Simulation summary

formula & space group & method & result \\
\hline
TaLi$_{7}$O$_{4}$F$_{4}$ & I4/mmm & at 0 K, the Pockels tensor & largest component of the clamped Pockels tensor 0.00 pm/V; max. n³r^S/ε (ε parallel to the field) 0.00 pm/V; n³r^S in the optimum orientation 0.0 pm/V \\
TiLi$_{3}$KS$_{4}$ & P-43m & at 0 K, r²SCAN+rVV10 & largest component of the clamped Pockels tensor 1.75 pm/V; n³r^S in the optimum orientation 10.2 pm/V; max. n³r^S/ε (ε parallel to the field) 1.94 pm/V \\
PbSnO$_{3}$ (lead metastannate) & R3c & at 0 K, r²SCAN & largest component of the clamped Pockels tensor 11.59 pm/V; n³r^S in the optimum orientation 146.4 pm/V; max. n³r^S/ε (ε parallel to the field) 2.88 pm/V \\
BaSnCl4 & Amm2 & at 0 K, r²SCAN & largest component of the clamped Pockels tensor 13.16 pm/V; n³r^S in the optimum orientation 78.5 pm/V; max. n³r^S/ε (ε parallel to the field) 9.35 pm/V \\
BiLaO$_{2}$Cl$_{2}$ & P4mm & at 0 K, PBEsol & largest component of the clamped Pockels tensor 8.39 pm/V; largest n³r at constant strain 103.2 pm/V; max. n³r^S/ε (ε parallel to the field) 3.71 pm/V \\
Zn$_{10}$As$_{2}$S$_{13}$ & Cm & at 0 K, r²SCAN+rVV10 & largest component of the clamped Pockels tensor 13.12 pm/V; n³r^S in the optimum orientation 225.5 pm/V; max. n³r^S/ε (ε parallel to the field) 21.08 pm/V \\
CsMoO3(IO3) & Pna21 & at 0 K, r²SCAN & largest component of the clamped Pockels tensor 34.09 pm/V; n³r^S/ε in the optimum orientation (ε ∥ applied field) 14.31 pm/V; largest n³r at constant strain 264.7 pm/V \\
LiP2SbSe6 & P21 & at 0 K, r²SCAN+rVV10 & largest component of the clamped Pockels tensor 8.38 pm/V; n³r^S in the optimum orientation 185.9 pm/V; max. n³r^S/ε (ε parallel to the field) 6.34 pm/V \\
SnLaLiSe$_{4}$ & Ama2 & at 0 K, r²SCAN+rVV10 & largest component of the clamped Pockels tensor 7.12 pm/V; largest n³r at constant strain 131.0 pm/V; n³r^S/ε in the optimum orientation (ε ∥ applied field) 8.42 pm/V \\
GeSe4SnSr & Cc & at 0 K, r²SCAN+rVV10 & largest component of the clamped Pockels tensor 12.34 pm/V; n³r^S in the optimum orientation 295.3 pm/V; max. n³r^S/ε (ε parallel to the field) 14.69 pm/V \\
ordered KTa$_{0.5}$Nb$_{0.5}$O$_{3}$ & R3m & at 0 K, r²SCAN & largest component of the clamped Pockels tensor 58.23 pm/V; n³r^S in the optimum orientation 628.3 pm/V; max. n³r^S/ε (ε parallel to the field) 11.53 pm/V \\
MgRb$_{2}$GeCl$_{6}$ & R-3 & at 0 K, the Pockels tensor & largest component of the clamped Pockels tensor 0.00 pm/V; max. n³r^S/ε (ε parallel to the field) 0.00 pm/V; n³r^S in the optimum orientation 0.0 pm/V \\